Calculated properties

Task: estimate the PBEsol result for PtSn4-type IrSn4 (-3.6% biaxial strain in the (010) plane, other dimensions held).
Answer: total energy per atom referenced to zero strain 43.03 meV/atom and average in-plane normal stress (+ tensile, − compressive) -9.199 GPa

Task: estimate the PET-OMat-S (machine-learned potential) result for FePdSe4 in P21/c.
Answer: Voigt–Reuss–Hill shear modulus 49.64 GPa, VRH Young's modulus 126.9 GPa, Poisson's ratio (Hill) 0.279, polycrystalline longitudinal sound velocity 4.717 km s⁻¹, polycrystalline transverse sound velocity 2.613 km s⁻¹ and θ_D^el 329.4 K

Q: What does r2SCAN give for Co2Ag2CuNi in C2/m?
A: The net magnetic moment μ is 0.74 μB per atom.

Task: estimate the MACE-MPA-0 (machine-learned potential) result for HfFeAl5 intermetallic in P4/mmm (-3.6% biaxial strain in the (110) plane).
Answer: total energy per atom referenced to zero strain 38.90 meV/atom and average in-plane normal stress (+ tensile, − compressive) -11.28 GPa

Q: What does PBEsol+DMFT give for TiTa7 intermetallic in P4/mmm?
A: The long-time d-shell moment in the paramagnet (maximum over sites) is 0.290 μ_B, the highest instantaneous on-site magnetic moment of the d electrons is 1.630 μ_B and the mass enhancement m*/m is 1.053.

Q: What does r²SCAN+D3(BJ) give for Ti2SnSe6 (titanium tin selenide) in P-31m (at 1 GPa)?
A: The mean density of states in a window of roughly ±0.2 eV centred on E_F is 0.216 states/eV per atom.

Q: What does r2SCAN give for La2Mn2O5 (lanthanum manganese oxide) in Pbam?
A: The distance from oxygen to the furthest atom in its first coordination sphere is 2.004 Å.

Task: estimate the HSEsol result for FePt3 intermetallic in I4/mmm.
Answer: calculated VBM–CBM gap 0.00 eV

Task: estimate the r2SCAN result for ordered PbSe0.5S1.5 in Cmmm.
Answer: average volume per atom 24.7 Å³ per atom

Q: What does MS2 give for BaAlCuS3 (barium aluminum copper sulfide) in Cmcm (remark: doubtful: it includes the strain energy of another functional's geometry)?
A: The heat of formation is -1.24 eV/atom.

Q: What does r2SCAN give for PbHgTe2 in C2/m (-1.6% biaxial strain in the (010) plane)?
A: The mean density of states in a window of roughly ±0.4 eV centred on E_F is 0.302 states/eV per atom, the total energy per atom referenced to zero strain is 2.957 meV/atom and the average in-plane normal stress (+ tensile, − compressive) is -0.881 GPa.

Task: estimate the PET-MAD-S 1.6 (machine-learned potential) result for gamma-ZrH (+1.6% biaxial strain in the (001) plane).
Answer: total energy per atom referenced to zero strain 2.669 meV/atom and average in-plane normal stress (+ tensile, − compressive) 1.968 GPa

Task: estimate the OFR2 result for BaCd3O4 (barium cadmium oxide) in Cmmm.
Answer: mean density of states in a window of roughly ±0.2 eV centred on E_F 0.133 states/eV per atom

Task: estimate the rev-vdW-DF2 result for Ti2SnMoS8 (titanium tin molybdenum sulfide) in Pmm2.
Answer: R at 589 nm 36.63 %, index of refraction at 589 nm 2.962, index of refraction at 193 nm 1.606 and optical extinction coefficient at a wavelength of 193 nm 2.277

Q: What does PBEsol give for Na2MgSnSSe3 in Cm (remark: doubtful)?
A: The low-frequency dielectric constant is 7.1.

Q: What does MACE-MPA-0 (machine-learned potential) give for ZrV2Te4 in Cm?
A: The K_0 is 44 GPa.